Calculated properties

Hf4GePN2 in P-6m2, No. 187, neutral oxygen in an interstitial position, 32 atoms per supercell, pure elements as reference
functional: PBEsol
formation energy: -2.13 eV

HgI2 (mercury iodide), neutral mercury vacancy in a sheet, in the mercury-rich limit, using a cell of 24 atoms
functional: r2SCAN
formation energy: 1.62 eV